Calculated properties

formula, space group, case, method, remark, result
cobalt metal (Co), "P63/mmc, No. 194", "[2-1-10] tensile test at a constant confining pressure of 8 GPa, other stresses relaxed, stress and strain measured from the hydrostatically compressed state", GGA-PBEsol, -, "magnetic moment (per 2-atom cell, at 0% tensile strain) 3.1 μB; magnetic moment (per 2-atom cell, at 1% tensile strain) 3.1 μB; magnetic moment (per 2-atom cell, at 2.5% tensile strain) 3.11 μB; magnetic moment (per 2-atom cell, at 5% tensile strain) 3.13 μB; magnetic moment (per 2-atom cell, at 6.2% tensile strain) 3.14 μB; magnetic moment (per 2-atom cell, at 7.5% tensile strain) 3.15 μB"
CCHCHC(O)CHC* → CCHCHCCHC* + O* on Rh(111), -, -, r²SCAN+rVV10//rev-vdW-DF2, the same calculation in rev-vdW-DF2 missed its lab check; the slab's lower magnetic state isn't used, activation barrier from the adsorbed reactant 1.07 eV
"Hf(NEtMe)4 adsorbed on Si(111), with one CH3 on each top Si atom", -, "not dissociated, surface concentration 0.65E14 cm-2", HSE06-D3//r²SCAN+rVV10, not checked against measurements, adsorption energy (negative if bound) -0.70 eV
"SiOCH model surface of methylated a-SiO2 (2.8 Si-CH3/nm², 1.4 OH/nm²)", -, "reaction OH* + CF3C2H4SH → C3H4F3S* + H2O, slab cell with a surface area of 1.45 nm²", HSE06-D3(BJ)//r²SCAN+rVV10, not checked against measurements; one patch of a glass that a learned potential made; the slab may have a lower form, "reaction energy (from the separated reactants to the adsorbed products) -0.01 eV; reaction energy (from the separated reactants to the separated products) 0.32 eV; reaction energy (from the separated reactants to the separated products, with the surface annealed) 0.18 eV; desorption energy of the gaseous product 0.33 eV"
InGaZnO4 in a low-density amorphous state at 5.24 g/cm³, -, "O atom (of a hydroxyl; neighbours In at 2.11 Å (which has 4 O), In at 2.13 Å (5 O); H at 0.964 Å; 0.96 Å from the defect) at an O vacancy holding two H (charge +2; as one H on metal and a hydroxyl; the missing O was bonded to 2 In and 2 Zn; nearest metals In at 2.0 Å, In at 2.2 Å, Zn at 2.2 Å, Zn at 2.3 Å and Ga at 3.4 Å)", r²SCAN ΔSCF, "a learned potential made the glass; without the cell's charged background, about 0.2 eV higher per unit of positive charge", core-level O 1s binding-energy shift (relative to its element's mean in the defect-free film) 1.47 eV
diamond-cubic germanium, "Fd-3m, No. 227", "O substitutional, neutral, O relaxed off-center, defect concentration 1 × 10²⁰ cm⁻³", r²SCAN + T-matrix and Boltzmann transport, "this method missed its lab check; rough, as an atom is too loosely held to be harmonic; sensitive to a small gap between the defect's levels", mean phonon-defect scattering rate from the mass change alone (0.5 THz) 0.0065 ns⁻¹; mean phonon-defect scattering rate from the mass change alone (1 THz) 0.11 ns⁻¹; mean phonon-defect scattering rate from the mass change alone (1.5 THz) 0.61 ns⁻¹; mean phonon-defect scattering rate from the mass change alone (2 THz) 3.6 ns⁻¹; mean phonon-defect scattering rate from the mass change alone (3 THz) 23 ns⁻¹; mean phonon-defect scattering rate from the mass change alone (4 THz) 32 ns⁻¹
zinc-blende indium monophosphide, "F-43m, No. 216", "Ge substituting for In, q = +1, n_def = 1 × 10²⁰ cm⁻³, no scattering by free carriers", r²SCAN + T-matrix and Boltzmann transport, this method missed its lab check on dopants that give free carriers; the defect's scattering is probably a little low, lattice thermal conductivity at 300 K (free paths limited by boundaries to 20 nm) 3.99 W/(m K); lattice thermal conductivity at 300 K (free paths limited by boundaries to 100 nm) 9.45 W/(m K); lattice thermal conductivity at 300 K (free paths limited by boundaries to 1000 nm) 21.3 W/(m K)
ZrCd, P4/nmm, r2SCAN structure, r²SCAN + SOC, -, mean Fermi velocity 5.66 ×10⁵ m/s